DFT results

[ωB97M-V/SMD//B3LYP-D4 with no outer waters] [MoO(SO4)(OH)(H2O)3](aq), distorted octahedral, doublet, ligand bound by 1 sulfuryl O; ligand, in any protonation state: sulfate: ε_HOMO = -9.394 eV, lowest unoccupied molecular orbital (LUMO) energy (state may be diffuse) = -0.583 eV, solvation free energy (continuum model) = -303.4 kJ/mol, electric dipole moment (μ) = 25.56 D
[ωB97M-V/SMD//B3LYP-D4 with no outer waters] [Ce(NO2)(H2O)7]²⁺ dissolved in water, distorted capped square antiprismatic, doublet, ligand bound by 2 O; ligand, in any protonation state: nitrite: ε_HOMO = -9.246 eV, lowest unoccupied molecular orbital (LUMO) energy (state may be diffuse) = 0.288 eV, solvation free energy (continuum model) = -966.9 kJ/mol, dipole moment μ about the centre of mass = 11.14 D